the surface step Ru(acac)2(CO)2* → Ru(CH3C(O)CHC(CH2)O)(acac)(CO)2* + H* on a slab of Ru(0001) carrying 15.7 preadsorbed Zn atoms per nm² (1.59 nm² cell, acac: acetylacetonate) was studied in RPBE//rev-vdW-DF2, where its E_a,app (from the gas-phase reactant) equals 3.18 eV. the CO2* → CO* + O* step on an Mo(321) surface pre-dosed with 9.0 CO per nm² (surface cell area 1.11 nm²) was studied in r²SCAN+rVV10//rev-vdW-DF2 (remark: the same calculation in rev-vdW-DF2 missed its lab check on clean surfaces' barriers; the layer has a lower arrangement that the search missed; the barrier may be far too high, as the path may not begin at the reactant's lowest pose; the layer rearranges into a higher form than its reference, and a lower one may exist; the search may have missed a lower arrangement of the layer; any barrier to entering the layer is left out), where its E_a,app (from the gas-phase reactant) equals -0.50 eV. the reaction CH3CH2OH* → CH3CH2O* + H* on Ir(111) precovered with 2.9 PF3 per nm² (1.03 nm² cell) was studied in optB88-vdW//rev-vdW-DF2 (remark: the same calculation in rev-vdW-DF2 missed its lab check on clean surfaces' barriers; any barrier to entering the layer is left out), where its E_a,app (from the gas-phase reactant) equals -0.20 eV. the surface reaction CH3CH2I* → C2H5* + I* over Rh(111) in the presence of 1.9 adsorbed acac groups per nm² (1.57 nm² cell, acac: acetylacetonate) was studied in optB88-vdW//rev-vdW-DF2 (remark: the same calculation in rev-vdW-DF2 missed its lab check on clean surfaces' barriers; any barrier to entering the layer is left out), where its E_a,app (from the gas-phase reactant) equals -0.77 eV.